First-principles data

[DFT (r2SCAN)] Zn2PtTi5 in I4/mmm: field gradient Vzz (Zn) = -5.26 ×10²¹ V/m², field gradient's asymmetry (Zn) = 0.00, quadrupole coupling size (Zn) = 15.5 MHz, highest NQR line (Zn) = 4.66 MHz
[r²SCAN+rVV10] C13H10FNO4S in Pc: field gradient Vzz (N) = -2.29 ×10²¹ V/m², field gradient's asymmetry (N) = 0.06, quadrupole coupling size (N) = 1.13 MHz, highest NQR line (N) = 0.867 MHz, field gradient Vzz (S) = -1.44 ×10²¹ V/m², field gradient's asymmetry (S) = 0.54
[DFT (r2SCAN)] AgAu2Ge in P4/mmm: field gradient Vzz (Ag) = 2.67 ×10²¹ V/m², field gradient's asymmetry (Ag) = 0.00, field gradient Vzz (Ge) = -5.27 ×10²¹ V/m², field gradient's asymmetry (Ge) = 0.00, quadrupole coupling size (Ge) = 25.0 MHz, highest NQR line (Ge) = 4.16 MHz
[DFT (r2SCAN)] Rh5Sc2P2 in P4/mmm: field gradient Vzz (P) = 4.00 ×10²¹ V/m², field gradient's asymmetry (P) = 0.00
[DFT (r2SCAN)] Co6LaGe4 in P-6m2: field gradient Vzz (La) = -5.56 ×10²¹ V/m², field gradient's asymmetry (La) = 0.04, quadrupole coupling size (La) = 27.7 MHz, highest NQR line (La) = 5.93 MHz
[DFT (r2SCAN)] Rh2CoCr in I4/mmm: field gradient Vzz (Cr) = -0.94 ×10²¹ V/m², field gradient's asymmetry (Cr) = 0.00, quadrupole coupling size (Cr) = 3.41 MHz, highest NQR line (Cr) = 1.70 MHz, field gradient Vzz (Co) = 1.99 ×10²¹ V/m², field gradient's asymmetry (Co) = 0.00
[r²SCAN+rVV10] ZrCrTe4 in P2/m: field gradient Vzz (Cr) = 1.90 ×10²¹ V/m², field gradient's asymmetry (Cr) = 0.50, quadrupole coupling size (Cr) = 6.90 MHz, highest NQR line (Cr) = 3.59 MHz, field gradient Vzz (Zr) = -3.71 ×10²¹ V/m², field gradient's asymmetry (Zr) = 0.36
[r²SCAN+U] NaTlUF6 in P-31c: field gradient Vzz (F) = 1.85 ×10²¹ V/m², field gradient's asymmetry (F) = 0.50
[DFT (r2SCAN)] CuNiLa2C in P4/mmm: field gradient Vzz (C) = -2.68 ×10²¹ V/m², field gradient's asymmetry (C) = 0.00
[DFT (r2SCAN)] Ga5Rh3Ca2 in Ibam: field gradient Vzz (Ca) = 1.92 ×10²¹ V/m², field gradient's asymmetry (Ca) = 0.45, quadrupole coupling size (Ca) = 1.90 MHz, highest NQR line (Ca) = 0.398 MHz
[r²SCAN+U+rVV10] NiFrCl3 in P63/mmc: field gradient Vzz (Fr) = 9.53 ×10²¹ V/m², field gradient's asymmetry (Fr) = 0.00, field gradient Vzz (Ni) = 0.186 ×10²¹ V/m², field gradient's asymmetry (Ni) = 0.01, quadrupole coupling size (Ni) = 0.727 MHz, highest NQR line (Ni) = 0.364 MHz
[r²SCAN+U] Cs2CrN5O15 in P3221: field gradient Vzz (Cr) = 3.15 ×10²¹ V/m², field gradient's asymmetry (Cr) = 0.27, quadrupole coupling size (Cr) = 11.4 MHz, highest NQR line (Cr) = 5.78 MHz
[DFT (r2SCAN)] InAg2Sr in P63/mmc: field gradient Vzz (Sr) = -2.99 ×10²¹ V/m², field gradient's asymmetry (Sr) = 0.00, quadrupole coupling size (Sr) = 22.1 MHz, highest NQR line (Sr) = 3.68 MHz, field gradient Vzz (Ag) = 10.5 ×10²¹ V/m², field gradient's asymmetry (Ag) = 0.00
[DFT (r2SCAN)] BiCaO3 in P21/c: field gradient Vzz (Ca) = -3.44 ×10²¹ V/m², field gradient's asymmetry (Ca) = 0.66, quadrupole coupling size (Ca) = 3.39 MHz, highest NQR line (Ca) = 0.693 MHz
[DFT (r2SCAN)] U3NaK4O12 in Im-3m: field gradient Vzz (K) = 0.11 ×10²¹ V/m², field gradient's asymmetry (K) = 0.00, quadrupole coupling size (K) = 0.156 MHz, highest NQR line (K) = 0.078 MHz, field gradient Vzz (Na) = 0.00 ×10²¹ V/m²
[DFT (r2SCAN)] RbK3O2 in P-4m2: field gradient Vzz (Rb) = -0.96 ×10²¹ V/m², field gradient's asymmetry (Rb) = 0.00, quadrupole coupling size (Rb) = 3.09 MHz, highest NQR line (Rb) = 1.54 MHz, field gradient Vzz (O) = -0.74 ×10²¹ V/m², field gradient's asymmetry (O) = 0.99